{"formula": "cadmium silicon arsenide", "sg": "P-42c", "xc": "a calculation of effective masses (r2SCAN on HSE06's structure, without spin-orbit coupling)", "hole mass in the lightest direction [mₑ]": 0.13, "hole mass in the heaviest direction [mₑ]": 0.50, "holes' distance to the next band at their edge [eV]": 0.33, "electrons' least distance to the next band, among the states near their edge [eV]": 0.98, "holes' least distance to the next band, among the states near their edge [eV]": 0.24, "distance from the electrons' edge to the other spin's [eV]": 0.00}
{"formula": "ThCdAsN", "sg": "P4/nmm", "xc": "a calculation of effective masses (r2SCAN on HSE06's structure, without spin-orbit coupling)", "hole mass in the lightest direction [mₑ]": 0.27, "hole mass in the heaviest direction [mₑ]": 0.55, "holes' distance to the next band at their edge [eV]": 0.00, "electrons' least distance to the next band, among the states near their edge [eV]": 0.12, "holes' least distance to the next band, among the states near their edge [eV]": 0.00, "mean mass of the heavier carrier in r2SCAN [mₑ]": 0.33}
{"formula": "CuSi2I3", "sg": "P-3m1", "xc": "a calculation of effective masses (r2SCAN on HSE06+D3's structure, without spin-orbit coupling)", "hole mass in the lightest direction [mₑ]": 1.33, "hole mass in the heaviest direction [mₑ]": 3.21, "holes' distance to the next band at their edge [eV]": 0.00, "electrons' least distance to the next band, among the states near their edge [eV]": 0.02, "holes' least distance to the next band, among the states near their edge [eV]": 0.00}
{"formula": "α-tellurium dioxide", "xc": "a calculation of effective masses (r2SCAN on HSE06's structure, without spin-orbit coupling)", "hole mass in the lightest direction [mₑ]": 2.10, "hole mass in the heaviest direction [mₑ]": 3.40, "holes' distance to the next band at their edge [eV]": 0.69, "electrons' least distance to the next band, among the states near their edge [eV]": 0.67, "holes' least distance to the next band, among the states near their edge [eV]": 0.23}
{"formula": "cadmium orthosilicate", "sg": "I4/mmm", "xc": "a calculation of effective masses (r2SCAN on HSE06's structure, without spin-orbit coupling)", "hole mass in the lightest direction [mₑ]": 0.97, "holes' distance to the next band at their edge [eV]": 0.61, "least vertical distance from the electrons' band to the next, near its edge, in r2SCAN [eV]": 3.38, "holes' least distance to the next band, among the states near their edge [eV]": 0.50}
{"formula": "Cu3TaTe4", "sg": "P-43m", "xc": "a calculation of effective masses (r2SCAN on HSE06's structure, without spin-orbit coupling)", "hole mass in the lightest direction [mₑ]": 0.617, "hole mass in the heaviest direction [mₑ]": 0.617, "holes' distance to the next band at their edge [eV]": 0.00}
{"formula": "lithium strontium germanate", "sg": "I-42m", "xc": "a calculation of effective masses (r2SCAN on HSE06's structure, without spin-orbit coupling)", "hole mass in the lightest direction [mₑ]": 3.58, "hole mass in the heaviest direction [mₑ]": 3.60, "holes' distance to the next band at their edge [eV]": 0.21, "electrons' least distance to the next band, among the states near their edge [eV]": 1.88, "holes' least distance to the next band, among the states near their edge [eV]": 0.10}
{"formula": "LiBa2AgH6", "sg": "P4/mmm", "xc": "a calculation of effective masses (r2SCAN on HSE06's structure, without spin-orbit coupling)", "hole mass in the lightest direction [mₑ]": 0.18, "hole mass in the heaviest direction [mₑ]": 0.50, "holes' distance to the next band at their edge [eV]": 1.75, "electrons' least distance to the next band, among the states near their edge [eV]": 0.02, "holes' least distance to the next band, among the states near their edge [eV]": 1.65, "mean mass of the heavier carrier in r2SCAN [mₑ]": 0.54}
{"formula": "CdTaSbO6", "sg": "P312", "xc": "a calculation of effective masses (r2SCAN on HSE06's structure, without spin-orbit coupling)", "hole mass in the lightest direction [mₑ]": 1.43, "hole mass in the heaviest direction [mₑ]": 4.15, "holes' distance to the next band at their edge [eV]": 0.33, "electrons' least distance to the next band, among the states near their edge [eV]": 1.58, "holes' least distance to the next band, among the states near their edge [eV]": 0.12}
{"formula": "indium(I) bromide", "sg": "I41/amd", "xc": "a calculation of effective masses (r2SCAN on HSE06+D3's structure, without spin-orbit coupling)", "hole mass in the lightest direction [mₑ]": 0.25, "hole mass in the heaviest direction [mₑ]": 11.74, "density-of-states mass of the holes [mₑ]": 1.42, "holes' distance to the next band at their edge [eV]": 1.07, "holes' least distance to the next band, among the states near their edge [eV]": 0.74}
{"formula": "alpha-zirconium nitride bromide", "xc": "r2SCAN+D4", "hole mass in the lightest direction [mₑ]": 0.41, "hole mass in the heaviest direction [mₑ]": 14.75, "holes' distance to the next band at their edge [eV]": 0.50, "mean electron mass within the layers [mₑ]": 0.35}
{"formula": "Hg2AlPSe2", "sg": "Imm2", "xc": "a calculation of effective masses (r2SCAN on HSE06's structure, without spin-orbit coupling)", "hole mass in the lightest direction [mₑ]": 0.13, "hole mass in the heaviest direction [mₑ]": 2.57, "holes' distance to the next band at their edge [eV]": 0.28, "electrons' least distance to the next band, among the states near their edge [eV]": 2.20, "holes' least distance to the next band, among the states near their edge [eV]": 0.20, "mean mass of the heavier carrier in r2SCAN [mₑ]": 0.31}
{"formula": "Pb2ThO4", "sg": "P4/mmm", "xc": "a calculation of effective masses (r2SCAN on HSE06's structure, without spin-orbit coupling)", "hole mass in the lightest direction [mₑ]": 0.84, "hole mass in the heaviest direction [mₑ]": 2.78, "holes' distance to the next band at their edge [eV]": 0.77, "electrons' least distance to the next band, among the states near their edge [eV]": 1.84, "holes' least distance to the next band, among the states near their edge [eV]": 0.62}
{"formula": "NaLaCdO3", "sg": "Imm2", "xc": "a calculation of effective masses (r2SCAN on HSE06's structure, without spin-orbit coupling)", "hole mass in the lightest direction [mₑ]": 0.81, "hole mass in the heaviest direction [mₑ]": 13.27, "holes' distance to the next band at their edge [eV]": 0.16, "electrons' least distance to the next band, among the states near their edge [eV]": 2.28, "holes' least distance to the next band, among the states near their edge [eV]": 0.06}
{"formula": "KSnSb", "sg": "P63mc", "xc": "a calculation of effective masses (r2SCAN on HSE06's structure, without spin-orbit coupling)", "hole mass in the lightest direction [mₑ]": 0.146, "hole mass in the heaviest direction [mₑ]": 1.226, "holes' distance to the next band at their edge [eV]": 0.77, "greatest mass of either carrier in any direction [mₑ]": 1.23}
{"formula": "MgB2C2", "sg": "Cmce", "xc": "a calculation of effective masses (r2SCAN on HSE06's structure, without spin-orbit coupling)", "hole mass in the lightest direction [mₑ]": 0.38, "hole mass in the heaviest direction [mₑ]": 12.85, "holes' distance to the next band at their edge [eV]": 0.03, "electrons' least distance to the next band, among the states near their edge [eV]": 0.00, "holes' least distance to the next band, among the states near their edge [eV]": 0.00, "distance from the electrons' edge to the other spin's [eV]": 0.00}